Within r²SCAN ΔSCF on r²SCAN+rVV10 geometries, a surface Pd atom (bonded to 9 Pd, and to Al of the adsorbate; level with the adsorbate-free surface's top heavy atom; one of 3 alike) beside reacted AlEt3 (split into C2H5Al (on Pd) and 2 × C2H5 (on Pd)) on bare Pd(111) (coverage 0.95 per nm²) (remark: its lab check passed, but had no case like this; other products may be lower) is found to have a core-level Pd 3d5/2 binding energy (from the Fermi level, calibrated to one measured line) of 335.48 eV, a core-level Pd 3d5/2 binding-energy shift (relative to the substrate's own line) of 0.40 eV, an initial-state part of the Pd 3d5/2 shift (relative to the substrate's own line) of -0.09 eV and a final-state (screening) part of the Pd 3d5/2 shift (relative to the substrate's own line) of 0.49 eV.